| Compound | Symmetry | Theory | Mean interband ε″ (800–2500 nm) |
|---|---|---|---|
| Pd$_8$ScSb$_2$ | Immm | r2SCAN meta-GGA | 38 |